First-principles data

## YbAl3 (ytterbium trialuminide), (311) surface slab, about 8 Å thick
DFT (LDA) results
remark: 4f levels left out
calculated band gap: 0.0 eV

## SbP (antimony phosphide) [P-1, triclinic]
DFT (r2SCAN) results
calculated band gap: 0.0 eV